Simulation summary

| formula | symmetry | case | method | remark | result |
|---|---|---|---|---|---|
| Zr2Fe12P7 | P-6 | (10-10) surface | PET-MAD, on structures that it relaxed and DFT didn't | on the Fe2P side of (10−10), with the saddle 1.02 eV below the gas | MLIP activation barrier Ea for H2 dissociation from the gas phase at MLIP-optimized geometries 0.00 eV |
| CrMgN2(10-14) surface | R-3m, no. 166 | - | PET-MAD, on structures that it relaxed and DFT didn't | on (10−14), next to Cr and N | MLIP activation barrier Ea for H2 dissociation from the gas phase at MLIP-optimized geometries 0.95 eV; transition-state energy for H2 dissociation (MLIP energies and geometries) 0.95 eV; dissociative adsorption energy of H2 with fragments on neighboring sites, relaxed and evaluated with a machine-learned potential 0.86 eV |
| HfTe2(100) surface | Fd-3m, no. 227 | - | PET-MAD, on structures that it relaxed and DFT didn't | on (100), nearest to Te | MLIP activation barrier Ea for H2 dissociation from the gas phase at MLIP-optimized geometries 1.04 eV |